First-principles data

Q: What does optB88-vdW//rev-vdW-DF2 give for the reaction Ru(hfac)2(CO)2(g) + 7/2 O2(g) → Ru(s) + 5 CF2O(g) + CO2(g) + 6 CO(g) + 2 HF(g) (hfac: hexafluoroacetylacetonate) (remark: this method missed its lab check, putting depositions too far uphill)?
A: The electronic reaction energy is -7.81 eV, the reaction free energy with each gas at 1 bar (200 °C) is -15.94 eV, the reaction free energy with each gas at 1 bar (300 °C) is -17.50 eV and the reaction free energy with each gas at 1 bar (400 °C) is -19.05 eV.